Calculations on Ce$_{Ga}$ in ZnInGaO$_4$ (R3m) with HSE06 hybrid DFT (remark: not checked against measurements) yield a PL band width W(300 K) for hole capture by the 0 state of 0.68 eV.

With transition-state theory on r²SCAN+rVV10, we obtain for the reaction HfCp(OMe)3 → C8H13HfO3* + H* (by C-H scission; HfCp(OMe)3 = (cyclopentadienyl)trimethoxohafnium) at a full inhibitor layer of butanethiol (bound by BuSH → C4H9S* + ½ H2; 5.7 per nm²), less one molecule per cell, on clean Ru(0001) (A = 1.57 nm², P = 10 Pa) (remark: not checked against measurements; an unconfirmed saddle; with estimated vibrations) an Arrhenius activation energy of the reaction from the adsorbed state at 250 °C of 1.18 eV, a log10 of the frequency factor for reaction of the adsorbed molecule in s⁻¹ at 250 °C of 8.4, a log10 of the rate constant from the adsorbed state in s⁻¹ at 250 °C of -3.0, a log10 k$_r$ (reverse reaction, k$_r$ in s⁻¹) at 250 °C of 5.7 and a decadic logarithm of the reaction probability per incident molecule at 250 °C of -15.3.

Calculations on (benzene)(1,3-cyclohexadiene)ruthenium adsorbed on a full inhibitor layer of bis(dimethylamino)dimethylsilane (bound by SiMe2(NMe2)2 + H* → SiC4H12N* + C2H7N; 2.1 per nm²), less one molecule per cell, on amorphous SiO$_2$ with 4.1 OH/nm² (A = 1.45 nm², P = 10 Pa) with transition-state theory on optB88-vdW//r²SCAN+rVV10 (remark: not checked against measurements; one patch of a glass that a learned potential made; the reference layer relaxed to a lower form; the slab has a lower form; with estimated vibrations) yield a log10 of the equilibrium fractional coverage of the molecular (non-dissociated) precursor state at 250 °C, ignoring its reactions of -4.3.

Calculations on the reaction RuO3(OH)* + H2 → (RuO3(OH)·H2)* (with its H-H bond parted) on amorphous HfO2 with 6.7 OH per nm², carrying the product of O-H* + RuO4 → O-RuO3(OH)* (1.19 nm² surface unit cell) with rev-vdW-DF2//r²SCAN+rVV10 (remark: not checked against measurements; one patch of a glass that a learned potential made) yield a barrier height measured from the adsorbed state of 0.19 eV, a TS energy relative to separated reactants of 0.08 eV and a reaction energy from the separated reactants to the adsorbed products of -3.05 eV.